* orthorhombic K2In2Al3F13 (Cmmm, no. 65): r2SCAN+rVV10 heat of formation -3.33 eV per atom
* beta-ScO(OH): optB86b-vdW heat of formation -2.75 eV per atom; vs expt.: ScO(OH) (orthorhombic): formation enthalpy -1093.3 kJ/mol (298 K)
* CaRhP (Pnma): BEEF-vdW heat of formation -0.94 eV per atom
* IrBr3 (R-3): r2SCAN+rVV10 heat of formation -0.39 eV per atom; vs expt.: IrBr3 (C2/m): formation enthalpy -0.359 eV/atom (298 K)
* cubic Rb2TlAsF6 (Fm-3m, no. 225): r2SCAN+rVV10 heat of formation -2.43 eV per atom
* monoclinic TaOI2 (C2/m, no. 12): rev-vdW-DF2 heat of formation -1.36 eV per atom
* AlB3 (R-3m): DFT-r2SCAN heat of formation 0.05 eV per atom
* tetragonal TlBaSe2 (I-42m, no. 121): r2SCAN+rVV10 heat of formation -1.36 eV per atom
* monoclinic CaCo2PtO6 (C2, no. 5): DFT-r2SCAN heat of formation -1.55 eV per atom
* orthorhombic ScRhH3 (Pnma, no. 62): DFT-r2SCAN heat of formation -0.56 eV per atom
* Cd2SbI (R-3m): r2SCAN+rVV10 heat of formation -0.21 eV per atom
* cubic Sc2PtZn (Fm-3m, no. 225): DFT-PBEsol heat of formation -0.83 eV per atom
* orthorhombic BaYCuS3 (Cmcm, no. 63): DFT-HSE06 heat of formation -1.94 eV per atom
* tetragonal LaAlO3 (I4/mcm, no. 140): DFT-r2SCAN heat of formation -3.62 eV per atom; vs expt.: La2Al2O6 (R-3c): formation enthalpy -3588 kJ/mol, or -3.7185 eV/atom (298 K)
* tetragonal Cu2MoTe4 (I-42m, no. 121): rev-vdW-DF2 heat of formation -0.06 eV per atom
* AsTeI (P3m1): r2SCAN+rVV10 heat of formation -0.12 eV per atom